When BeSnP2 (Pna21) is calculated with r2SCAN+rVV10, the compression modulus is 81 GPa.

When Cd4SeS3 (I4/mmm) is calculated with r2SCAN, the compression modulus is 79 GPa.

We ran r2SCAN on Hf3ZrN4 (No. 221) and found that its compression modulus is 278 GPa.

When RbCdBr3 (Pnma) is calculated with r2SCAN+rVV10, the compression modulus is 22 GPa.

We ran r2SCAN on Th3Si2 (No. 127) and found that its compression modulus is 92 GPa.

When SrBi2O6 (P-31m) is calculated with r2SCAN+rVV10, the compression modulus is 87 GPa.

When RbLaF4 (No. 166) is calculated with r2SCAN+U, the compression modulus is 46 GPa.

We ran r2SCAN+rVV10 on defect chalcopyrite HgAl2S4 and found that its compression modulus is 46 GPa.

We ran r2SCAN on LiMnScWO6 (No. 146) and found that its compression modulus is 148 GPa.

When MgPtZn2 (No. 139) is calculated with PBEsol, the compression modulus is 125 GPa.

When Sc4AsSe4 (No. 87) is calculated with r2SCAN, the compression modulus is 67 GPa.

When LiSb3O8 (No. 14) is calculated with r2SCAN, the compression modulus is 152 GPa.

We ran PBEsol on Hf15Ge16 (Cm) and found that its compression modulus is 132 GPa.

When PdTa4S8 (P63/mmc) is calculated with r2SCAN, the compression modulus is 80 GPa.

We ran r2SCAN on Au2Al3Si (No. 224) and found that its compression modulus is 118 GPa.

We ran r2SCAN on Cu3MoAsSe3 (No. 28) and found that its compression modulus is 43 GPa.